Computed values

At the r²SCAN level, Re_i migration in titanium silicocarbide (space group P63/mmc) shows a Bader charge on Re at the saddle point of -1.40 e, a magnetic moment of Re at the transition state of 0 μ_B, a relaxation volume ΔV_rel at the transition state of 15.8 Å3, a d_min(Re-Si) at the TS of 2.34 Å and a d_min(Re-Ti) at the TS of 2.52 Å.
According to r²SCAN, Re migration by the vacancy mechanism in NbN (space group P-6m2) (on Nb's site, paired with a vacancy of Nb) has a Bader charge on Re in the most stable configuration of 1.13 e, a μ(Re) in the lowest-energy state of 0 μ_B, a defect relaxation volume in the ground state of -7.2 Å3 and a shortest Re-N distance in the lowest-energy state of 2.18 Å.
According to r²SCAN, an excess Re atom in non-crystalline Cu50Zr50 (relaxed from the largest voids, mean over sites) (remark: a learned potential made the glass) has a Bader charge of Re at the saddle point of the lowest-barrier hop of -1.92 e, a Bader atomic volume of Re at the saddle point of the lowest-barrier jump of 26.2 Å3, a magnetic moment of Re at the saddle point of the jump with the lowest migration barrier of 0 μ_B and a distance from Re to its nearest atom at the easiest hop's saddle of 2.50 Å.
According to r²SCAN, Re on Ta's site in amorphous TaB2 (mean over sites) (remark: a learned potential made the glass) has a Re Bader charge of 0.32 e, an atomic volume of Re from Bader analysis of 15.0 Å3, a magnetic moment on Re of 0 μ_B and a nearest-neighbour distance from Re of 2.17 Å.